First-principles data

Crystal  Symmetry  Case  Functional  Remark  Result
B-Ta<sub>2</sub>O<sub>5</sub>  -  arsenic interstitial (As<sub>i</sub>)  r²SCAN with HSE06 band edges  further charges may be stable  transition level ε(5+/3+) measured from the VBM 2.68 eV; transition level ε(5+/3+) measured down from the CBM 2.02 eV; transition level ε(3+/-) measured from the VBM 3.60 eV; transition level ε(3+/-) measured down from the CBM 1.09 eV
CuPt-ordered Ga<sub>2</sub>AsP  -  phosphorus interstitial (P<sub>i</sub>), under the most favorable growth conditions for the defect  r²SCAN with HSE06 band edges  -  formation energy for E<sub>F</sub> in the middle of the band gap 3.70 eV
NpPd<sub>2</sub>Si<sub>2</sub> (neptunium palladium silicide)  I4/mmm  (001) slab, outermost layer Si, subsurface 2 Pd  r2SCAN meta-GGA  -  work function Φ 4.62 eV
InAl7N8  Cm  Si on Al's site, site 4b at 0.25 0.25 0.5  r²SCAN with HSE06 band edges  -  transition level ε(+/0) measured from the VBM 4.47 eV; transition level ε(+/0) measured down from the CBM 0.06 eV
La<sub>5</sub>Ru<sub>2</sub>Sn intermetallic  I4/mcm  (110) slab, outermost layer half a layer of La<sub>4</sub>Ru<sub>2</sub>, subsurface Ru  r2SCAN meta-GGA  -  vertical relaxation of surface ruthenium (negative towards the centre of the slab) -0.20 Å; vertical relaxation of surface lanthanum (negative towards the centre of the slab) -0.16 Å
CoNi<sub>8</sub> intermetallic  I4/mmm  (301) slab, outermost layer CoNi<sub>8</sub>, subsurface CoNi<sub>8</sub>  r2SCAN meta-GGA  -  vertical relaxation of surface nickel (negative towards the centre of the slab) -0.02 Å; vertical relaxation of surface cobalt (negative towards the centre of the slab) -0.04 Å
diamond-cubic Ge  -  vacancy complexed with substitutional sulfur (V<sub>Ge</sub>–S<sub>Ge</sub>)  HSE06 hybrid DFT  another spin is within 0.1 eV  total spin moment for q = 0 0 Bohr magnetons
CrVO<sub>4</sub>-III (112) surface  -  outermost layer half a layer of O, subsurface half a layer of O and O, from the bulk band edges  r²SCAN+U  -  electron affinity 5.53 eV